Calculated properties

With rSCAN, we obtain for a (100)-oriented surface of tetragonal ZrOS [P4/nmm] (5.4 Å film) a conduction band minimum below the vacuum level of 4.02 eV. With MS2, we obtain for a (110)-oriented surface of BC₂N [P222₁] (7.7 Å film) a conduction band minimum below the vacuum level of 4.37 eV. Calculations on a 2D sheet of PtSeTe [P3m1] (1 layer) with DFT (PBE) (remark: doubtful) yield a conduction band minimum below the vacuum level of 4.52 eV. Calculations on a film with its surfaces parallel to the (11-20) planes of AlBN₂ (about 7 Å thick ({110} on the underlying cubic axes), with Sc for the outermost Al) with DFT-LDA yield a conduction band minimum below the vacuum level of 1.55 eV. Calculations on a 2D sheet of GeBi₂Te₄ [R-3m] (2 layers) with r2SCAN+rVV10 yield a conduction band minimum below the vacuum level of 4.15 eV. With DFT (PBE), we obtain for a (11-20)-oriented surface of Y₂ClF [R3m] (5.5 Å film) a conduction band minimum below the vacuum level of 2.66 eV. With DFT-LDA, we obtain for a 2D sheet of Sc₂Sb₂S₃Te₃ [Cm] (1 layer) a conduction band minimum below the vacuum level of 4.48 eV. With r2SCAN meta-GGA, we obtain for a (001)-oriented surface of tin selenide (SnSe₂) [Fd-3m] (8.3 Å film) a conduction band minimum below the vacuum level of 5.33 eV. When SnSe2 (P-3m1) is measured, the electron affinity is 5.18 eV (n-type).